First-principles data

- Ta4GaSiN2 (space group P-6m2), on the lattice of V4GaSiN2: r2SCAN average nearest-neighbour interatomic distance 2.187 Å, average nearest-neighbor distance at the 3-coordinate Ta site 2.085 Å
- B20 manganese monosilicide (space group P213, No. 198), +1.5% equibiaxial strain in (001): PBEsol lowest ω_opt(Γ) (< 0 if imaginary) 206.9 1/cm
- monoclinic NbWTe4 (niobium tungsten telluride) (space group Cm, No. 8): rev-vdW-DF2 DOS near EF (about ±0.2 eV) 0.412 states/eV per atom
- triclinic Lu3CuO6 (lutetium copper oxide) (space group P-1, No. 2), +3% [100] uniaxial strain, lateral dimensions fixed: HSE06 calculated minimum vertical band gap 2.439 eV, strain energy Es 8.389 meV per atom, stress along the uniaxial loading direction (positive for tension) 7.056 GPa